DFT results

Task: estimate the r2SCAN+rVV10 result for polar Pca2₁ HfO2 containing Nd on 6.25% of cation sites together with compensating O-site vacancies on 1.56% of O sites ((111) film at +2% biaxial strain, one quasi-random Hf30Nd2O63 cell).
Answer: mean Born effective charge on Nd atoms 4.13 e, mean Born effective charge on Hf atoms 5.18 e and mean Born effective charge on O atoms -2.60 e